Computed values

Task: estimate the LDA result for the (110) surface plane of MnFe3B2 (space group Fmm2) (3.5 Å film).
Answer: E_surf 3.6 J m⁻²

Q: What does PBE give for the (100) surface plane of Sn3Se2Te (space group Immm) (8.7 Å film)?
A: The ionization energy is 4.4 eV.

Task: estimate the PBE result for ottemannite tin sesquisulfide.
Answer: calculated minimum direct band gap 0.514 eV

Task: estimate the GFN1-xTB (tight binding) result for Sn2PbSiGe4 (space group Pm).
Answer: GH 21.76 GPa, polycrystalline Young's modulus (Hill) 58.32 GPa, frequency of the highest optical mode at Γ in the computed cell 342.3 cm^-1, Hill-averaged Poisson ratio 0.340, longitudinal wave velocity of the polycrystalline aggregate 3.965 km s⁻¹ and polycrystalline shear wave velocity 1.952 km s⁻¹

Task: estimate the PBE result for a film, in (001) orientation, of HfC (hafnium carbide) (about 12 Å thick).
Answer: near-Fermi-level density of states (DOS, window half-width ≈ 0.2 eV) 0.145 states/eV per atom

Task: estimate the LDA result for PbTi3 (space group P6_3/mmc).
Answer: V/N 17 Å³/atom

Task: estimate the PBEsol result for a sheet of Pt2S2TeSe.
Answer: calculated band-gap energy 1.1 eV

Q: What does LDA give for BiSbS3 (space group R3m)?
A: The calculated minimum direct band gap is 0.263 eV.

Q: What does LDA give for a sheet of Sb2Se3 (space group Pnma) (2 layers)?
A: The calculated minimum direct band gap is 0.844 eV.
Measurements on bulk Sb2Se3 (orthorhombic, Pnma) find a smallest direct gap of 1.17 eV (298 K).

Task: estimate the r2SCAN+rVV10 result for the (010) surface of WMoSi4 (space group Cmmm) (11.7 Å film) (remark: doubtful: it includes the strain energy of another functional's geometry).
Answer: E_surf 2.9 J m⁻²

Q: What does r2SCAN+D3(BJ) give for selenium-site phosphorus (P(Se)) (site 2 of 3) in ZrPt2Se6 (space group P-3m1) (1 in 24)?
A: The cell parameter a is 3.741 Å, the lattice parameter c is 16.45 Å, the avg. dopant–NN distance (3 neighbors) is 2.401 Å and the change in average atomic volume is -1.490 %.

Q: What does PW91 give for the (010) surface of In3P2As (space group Imm2) (18.9 Å film)?
A: The ionization energy is 5.0 eV.

Task: estimate the PBEsol result for neutral antisite copper on the selenium sublattice (Cu(Se)) in chalcopyrite copper indium diselenide (space group I-42d) (32-atom cell).
Answer: mean radial shift ⟨Δr⟩ of the defect's first neighbours (negative if inward) -0.037 Å and displacement d_max of the most displaced host atom 0.396 Å

Q: What does r²SCAN give for nitrogen-site oxygen (O(N)) (site 3 of 6) in Sc3YAl2N6 (space group Pmm2) (16.7% O)?
A: The calculated largest energy gap near the Fermi level is 1.064 eV and the calculated HOMO-LUMO gap is 0.000 eV.

Q: What does LDA give for the (110) surface plane of Heusler ZrCu2Al (4.4 Å film)?
A: The calculated band-gap energy is 0.0 eV.

Q: What does PBE give for the (100) surface plane of TaWSi4 (space group C2/m) (4.0 Å film) (remark: doubtful: it includes the strain energy of another functional's geometry)?
A: The E_surf is 2.2 J m⁻².

Q: What does r²SCAN give for V6BiSb3 (space group R3m)?
A: The V/N is 18 Å³/atom.

Q: What does LDA give for SnGe2CSi8 (space group C2)?
A: The calculated band-gap energy is 0.0 eV.

Task: estimate the r²SCAN result for a neutral N vacancy (next to 1 Al and 2 Ta) in AlTaN2O (space group Cc) (40-atom cell).
Answer: calculated largest energy gap near the Fermi level 1.603 eV and calculated HOMO-LUMO gap 0.614 eV

Q: What does r²SCAN give for the (100) surface plane of TaMo (space group Cmmm) (8.1 Å film)?
A: The work function Φ is 3.8 eV.

Task: estimate the LDA result for the (010) surface plane of ordered Hf0.6Zr0.4N (space group Immm) (4.5 Å film).
Answer: work function Φ 2.5 eV

Task: estimate the RPBE result for A15 Mo3Re.
Answer: V/N 16 Å³/atom

Q: What does PBEsol give for the (001) surface plane of NiSi (nickel monosilicide) (space group Pmmn) (9.4 Å film)?
A: The near-Fermi-level density of states (DOS, window half-width ≈ 0.2 eV) is 0.461 states/eV per atom.

Q: What does PBE give for the (100) surface plane of tetragonal tungsten disilicide (space group I4/mmm) (8.1 Å film)?
A: The near-Fermi-level density of states (DOS, window half-width ≈ 0.2 eV) is 0.582 states/eV per atom.

Task: estimate the r²SCAN result for the (11-20) surface of In5P3Sb2 (space group R3m) (6.5 Å film).
Answer: CBM depth below vacuum 4.4 eV

Task: estimate the PET-OMAD-S+D3(BJ) (machine-learned potential) result for Hf2SnS6 (space group C2/m).
Answer: bulk modulus K 46 GPa

Q: What does PBEsol give for neutral antisite boron on the arsenic sublattice (B(As)) (site 4 of 5) in Ga3B2As5 (space group Cm) (30-atom cell)?
A: The mean radial shift ⟨Δr⟩ of the defect's first neighbours (negative if inward) is -0.298 Å and the displacement d_max of the most displaced host atom is 0.313 Å.

Q: What does MACE-MPA-0 (machine-learned potential) give for Ta2Ga3Ag3 (space group P-4m2)?
A: The V/N is 17 Å³/atom.

Task: estimate the PBE+D3(BJ) result for the neutral sulfur vacancy (V(S)) (site 6 of 7) in Ta3NbS7Se (space group P3m1) (36-atom cell).
Answer: near-Fermi-level density of states (DOS, window half-width ≈ 0.4 eV) 0.589 states/eV per atom

Task: estimate the PET-OMat-S (machine-learned potential) result for the (110) surface plane of Ni3Cu2Al5 (space group P4/mmm) (8.3 Å film).
Answer: E_surf 1.3 J m⁻²

Q: What does PBE+D3 give for CsAgF3 perovskite (space group I4/mcm)?
A: The near-Fermi-level density of states (DOS, window half-width ≈ 0.4 eV) is 0.260 states/eV per atom.

Task: estimate the PBE result for the (0001) surface of D019 Ti3Sn (space group P63/mmc) (9.5 Å film).
Answer: work function Φ 4.3 eV